Computed values

Within r2SCAN with semicore states, an In atom (bonded to 5 O at 2.11 to 2.30 Å) in non-crystalline InGaZnO4 (undefected host, quenched structure no. 7) (remark: such values missed their lab check, which had only other elements; a learned potential made the glass) is found to have an indium-115 quadrupolar coupling C_Q of -147 MHz.
An In atom (bonded to 6 O; 3.69 Å from the defect) at an O vacancy holding two H (charge +2; as one H on metal and a hydroxyl; the missing O was bonded to 2 In and 2 Ga; nearest metals Ga at 2.0 Å, In at 2.2 Å, Ga at 2.2 Å, In at 2.7 Å and Ga at 3.4 Å) in amorphous ternary oxide containing indium and gallium in a mole ratio of 3 to 1 was studied in r²SCAN (remark: such values missed their lab check, which had only other elements; a learned potential made the glass), where its indium-115 quadrupolar coupling C_Q equals -254 MHz and its ηQ equals 0.84.
Within LAK on r2SCAN geometries, an In atom (bonded to 6 O at 2.11 to 2.52 Å) in non-crystalline In2O3 (undefected host, quenched structure no. 4) (remark: such values missed their lab check, which had only other elements; a learned potential made the glass) is found to have an indium-115 quadrupolar coupling C_Q of -184 MHz.
An In atom (bonded to 5 O at 2.05 to 2.28 Å) in amorphous ternary oxide containing indium and gallium in a mole ratio of 1 to 2 (undefected host, quenched structure no. 1) was studied in r2SCAN with semicore states (remark: such values missed their lab check, which had only other elements; a learned potential made the glass), where its indium-115 quadrupolar coupling C_Q equals -233 MHz.
Within r²SCAN, an In atom (bonded to 5 O; 3.92 Å from the defect) at an O vacancy (charge 0; the missing O was bonded to 1 In and 3 Zn; nearest metals In at 1.9 Å, Zn at 2.0 Å, Zn at 2.5 Å, Zn at 2.6 Å and Zn at 3.3 Å) in amorphous ternary oxide containing indium and zinc in a mole ratio of 1 to 2 (remark: such values missed their lab check, which had only other elements; a learned potential made the glass; the structure isn't a minimum in HSE06; includes a lasting rearrangement of the glass; the sign means little, as η is near 1) is found to have an indium-115 quadrupolar coupling C_Q of 170 MHz and a ηQ of 0.99.
An In atom (bonded to 6 O; to 5 O without the defect; 2.65 Å from the defect) at interstitial H (charge +1; as a hydroxyl; nearest metals In at 2.5 Å, In at 2.6 Å, In at 2.7 Å, In at 2.9 Å and In at 3.0 Å) in amorphous ternary oxide containing indium and zinc in a mole ratio of 5 to 1 was studied in HSE06 on r2SCAN geometries (remark: such values missed their lab check, which had only other elements; a learned potential made the glass), where its indium-115 quadrupolar coupling C_Q equals 183 MHz.
An In atom (bonded to 6 O at 2.09 to 2.30 Å) in amorphous multicomponent oxide with In, Ga and Zn cations in a mole ratio of 2:2:1 (undefected host, quenched structure no. 8) was studied in HSE06 on r2SCAN geometries (remark: such values missed their lab check, which had only other elements; a learned potential made the glass), where its indium-115 quadrupolar coupling C_Q equals -202 MHz.
An In atom (neighbours O at 2.12, 2.19, 2.21, 2.24 and 2.30 Å; H at 1.83 Å; nearest metal Ga at 3.14 Å; 1.83 Å from the defect) at interstitial H (charge -1; as H on metal; nearest metals In at 1.8 Å, In at 2.1 Å, Zn at 2.5 Å, Ga at 2.5 Å and Zn at 3.2 Å) in amorphous In-Ga-Zn oxide (In:Ga:Zn = 4:2:3) was studied in LAK on r2SCAN geometries (remark: such values missed their lab check, which had only other elements; a learned potential made the glass; usually not the lowest form at this charge), where its indium-115 quadrupolar coupling C_Q equals -177 MHz and its ηQ equals 0.83.
An In atom (bonded to 6 O; 3.78 Å from the defect) at an O vacancy holding two H (charge +2; as one H on metal and a hydroxyl; the missing O was bonded to 1 In and 2 Ga; nearest metals In at 2.0 Å, Ga at 2.2 Å, Ga at 2.2 Å, Ga at 3.2 Å and In at 3.3 Å) in amorphous ternary oxide containing indium and gallium in a mole ratio of 1 to 1 was studied in LAK on r2SCAN geometries (remark: such values missed their lab check, which had only other elements; a learned potential made the glass; the structure isn't a minimum in HSE06), where its indium-115 quadrupolar coupling C_Q equals 137 MHz.
Within r²SCAN, an In atom (bonded to 5 O; 3.13 Å from the defect) at an O vacancy holding one H (charge -1; as H on metal; the missing O was bonded to 3 In and 1 Ga; nearest metals Ga at 1.7 Å, In at 2.4 Å, In at 2.6 Å, In at 2.9 Å and In at 3.4 Å) in amorphous multicomponent oxide with In, Ga and Zn cations in a mole ratio of 3:1:1 (remark: such values missed their lab check, which had only other elements; a learned potential made the glass; it may ionize in a larger cell; metals trap two of the electrons, and in HSE06 such forms are almost never as stable as charge +1; includes a lasting rearrangement of the glass) is found to have an indium-115 quadrupolar coupling C_Q of 180 MHz and a ηQ of 0.80.
An In atom (bonded to 5 O; to 6 O without the defect; 3.65 Å from the defect) at an O vacancy holding two H (charge 0; as two H on metals; the missing O was bonded to 4 In; nearest metals In at 1.9 Å, In at 2.2 Å, In at 2.4 Å, In at 2.4 Å and Ga at 3.4 Å) in amorphous multicomponent oxide with In, Ga and Zn cations in a mole ratio of 3:1:2 was studied in LAK on r2SCAN geometries (remark: such values missed their lab check, which had only other elements; a learned potential made the glass), where its indium-115 quadrupolar coupling C_Q equals 107 MHz.
Within r²SCAN, an In atom (bonded to 6 O; 3.20 Å from the defect) at interstitial H (charge -1; as a hydroxyl; nearest metals Ga at 2.4 Å, In at 2.7 Å, In at 2.8 Å, In at 2.8 Å and In at 3.2 Å) in amorphous In-Ga oxide (In:Ga = 2:1) (remark: such values missed their lab check, which had only other elements; a learned potential made the glass; it may ionize in a larger cell; metals trap two of the electrons, and in HSE06 such forms are almost never as stable as charge +1) is found to have an indium-115 quadrupolar coupling C_Q of -189 MHz and a ηQ of 0.79.
Within r²SCAN, an In atom (bonded to 6 O at 2.14 to 2.43 Å) in amorphous multicomponent oxide with In, Ga and Zn cations in a mole ratio of 10:1:1 (undefected host, quenched structure no. 2) (remark: such values missed their lab check, which had only other elements; a learned potential made the glass; the sign means little, as η is near 1) is found to have an indium-115 quadrupolar coupling C_Q of 187 MHz and a ηQ of 0.92.
An In atom (bonded to 6 O at 2.11 to 2.28 Å) in amorphous ternary oxide containing indium and zinc in a mole ratio of 2 to 1 (undefected host, quenched structure no. 2) was studied in HSE06 on r2SCAN geometries (remark: such values missed their lab check, which had only other elements; a learned potential made the glass), where its indium-115 quadrupolar coupling C_Q equals 69 MHz.
An In atom (bonded to 5 O at 2.07 to 2.24 Å) in amorphous multicomponent oxide with In, Ga and Zn cations in a mole ratio of 1:1:2 (undefected host, quenched structure no. 3) was studied in LAK on r2SCAN geometries (remark: such values missed their lab check, which had only other elements; a learned potential made the glass), where its indium-115 quadrupolar coupling C_Q equals -215 MHz.
Within r2SCAN with semicore states, an In atom (bonded to 5 O at 2.09 to 2.24 Å) in amorphous In-Ga-Zn oxide (In:Ga:Zn = 4:1:1) (defect-free, quenched sample 4) (remark: such values missed their lab check, which had only other elements; a learned potential made the glass) is found to have an indium-115 quadrupolar coupling C_Q of 209 MHz.
An In atom (bonded to 5 O; to 4 O without the defect; 2.53 Å from the defect) at interstitial H (charge -1; as a hydroxyl; nearest metals In at 2.5 Å, In at 2.7 Å, Zn at 2.7 Å, In at 2.8 Å and Ga at 3.0 Å) in amorphous In-Ga-Zn oxide (In:Ga:Zn = 2:1:1) was studied in LAK on r2SCAN geometries (remark: such values missed their lab check, which had only other elements; a learned potential made the glass; metals trap two of the electrons, and in HSE06 such forms are almost never as stable as charge +1; includes a lasting rearrangement of the glass), where its indium-115 quadrupolar coupling C_Q equals 138 MHz.
An In atom (bonded to 6 O; to 5 O without the defect; 3.81 Å from the defect) at an O vacancy holding one H (charge +1; as H on metal; the missing O was bonded to 2 Ga and 1 Zn; nearest metals Ga at 1.7 Å, Zn at 1.9 Å, Ga at 2.1 Å, Ga at 2.9 Å and In at 3.5 Å) in amorphous In-Ga-Zn oxide (In:Ga:Zn = 1:3:2) was studied in r²SCAN (remark: such values missed their lab check, which had only other elements; a learned potential made the glass), where its indium-115 quadrupolar coupling C_Q equals 174 MHz and its ηQ equals 0.83.
An In atom (bonded to 5 O at 2.07 to 2.18 Å) (the higher in coupling of 2 such) in amorphous In-Ga-Zn oxide (In:Ga:Zn = 3:2:1) (defect-free, quenched sample 1) was studied in LAK on r2SCAN geometries (remark: such values missed their lab check, which had only other elements; a learned potential made the glass), where its indium-115 quadrupolar coupling C_Q equals 319 MHz.
Within r²SCAN, an In atom (bonded to 5 O; 3.69 Å from the defect) at an O vacancy (charge +2; the missing O was bonded to 4 Zn; nearest metals Zn at 1.7 Å, Zn at 2.1 Å, Zn at 2.9 Å, Zn at 2.9 Å and Zn at 3.0 Å) in amorphous ternary oxide containing indium and zinc in a mole ratio of 1 to 5 (remark: such values missed their lab check, which had only other elements; a learned potential made the glass) is found to have an indium-115 quadrupolar coupling C_Q of 82 MHz and a ηQ of 0.45.